Compound, Case, Theory, Remark, Electric quadrupole interaction constant C_Q(⁶⁷Zn) [MHz]
am-InGaZnO4, "Zn atom (bonded to 4 O; 2.43 Å from the defect) at interstitial H (charge +1; as a hydroxyl; nearest metals Ga at 2.4 Å, Zn at 2.4 Å, Zn at 2.5 Å, Zn at 2.8 Å and Ga at 2.9 Å)", LAK on r2SCAN geometries, such values missed their lab check; a learned potential made the glass, -22.7